OsSm3 (Pnma, orthorhombic)
functional: r²SCAN
imaginary dielectric function ε2 (interband only) at 0.5 eV: 73
imaginary dielectric function ε2 (interband only) at 0.75 eV: 55
imaginary dielectric function ε2 (interband only) at 1 eV: 41
imaginary dielectric function ε2 (interband only) at 1.25 eV: 27
imaginary dielectric function ε2 (interband only) at 1.5 eV: 23
imaginary dielectric function ε2 (interband only) at 2 eV: 22

Ba8P5 (C2/m, monoclinic)
functional: r²SCAN+rVV10
avg. Bader vol. (Ba): 39.7 Å3
avg. Bader vol. (P): 50.3 Å3

Al4Sr5 (C2/m, monoclinic)
functional: r²SCAN
DOS at EF: 0.67 per eV per atom

MgMnVP2O8F2 (P1, triclinic)
functional: r²SCAN+U
shear modulus μ: 47.6 GPa
E-modulus: 119 GPa
transverse contraction ratio: 0.25
crystallographic density Dx: 3.37 g/cm^3
hydrostatic bulk modulus: 76.5 GPa
elastic anisotropy index Aᵁ: 0.74

Ga3ZnON3 (P1, triclinic)
functional: r²SCAN
electron effective mass m*: 0.19 m0

C6H14MgN8O14 (P-1, triclinic)
functional: r²SCAN+rVV10 shifted to the HSE06 gap
lowest photon energy with direct absorption coefficient α_dir ≥ 1 μm⁻¹: 3.46 eV
theoretical E_onset − Eg: 0.08 eV
lowest photon energy with direct absorption coefficient α_dir ≥ 10 μm⁻¹: 3.64 eV
linear absorption coefficient (direct transitions, 589 nm): 0.00 per μm
ideal solar cell efficiency for a 0.5 μm thick absorber with direct absorption only: 1.4 %

N2H8InF5 (C2/c, monoclinic)
functional: r²SCAN+rVV10
energy separation ΔE to the next valence band: 0.00 eV

RhYH3 (Cmcm, orthorhombic)
functional: r²SCAN
average volume per atom: 10.0 Å³/atom

Sn5Mn3Li4O16 (Cm, monoclinic)
functional: r²SCAN+U
total spin magnetic moment with spin-orbit coupling: 5.00 μB per formula unit

NiVTi (P4/nmm, tetragonal)
functional: r²SCAN
unscreened Drude plasma energy: 3.44 eV
smallest eigenvalue of the unscreened plasma frequency tensor: 3.09 eV
lowest plasmon energy ħω_pl: 15.39 eV
solar-weighted absorptance of an optically thick sample: 41 %
luminous transmittance T_lum for a 10 nm thin film: 19 %
hyperbolic window width: 0.00 eV

CoNiY2O6 (R-3, rhombohedral)
functional: r²SCAN+U
average Bader charge of Y: 2.24 e
average Bader charge of Ni: 1.35 e
average Bader charge of Co: 1.66 e
average Bader charge of O: -1.25 e

AlGaYLa (F-43m, cubic)
functional: r²SCAN
intensity reflection coefficient at 450 nm: 62 %
intensity reflection coefficient at 550 nm: 61 %
intensity reflection coefficient at 633 nm: 63 %
intensity reflection coefficient at 650 nm: 63 %

CuPt3Pd2 (C2/c, monoclinic)
functional: r²SCAN
Re(ε) at 633 nm: -20
ε2 at 633 nm: 20

SrCa12Mg6 (R-3)
functional: r²SCAN
unsigned quadrupole coupling constant (QCC) of Mg: 2.01 MHz
highest-frequency Mg NQR line: 0.573 MHz

InYCl4 (C2/c, monoclinic)
functional: r²SCAN+rVV10
avg. Bader vol. (Y): 13.9 Å3
avg. Bader vol. (In): 33.6 Å3
avg. Bader vol. (Cl): 31.6 Å3

Ir2TaLi (Fm-3m, cubic)
functional: r²SCAN
average volume per atom: 14.3 Å³/atom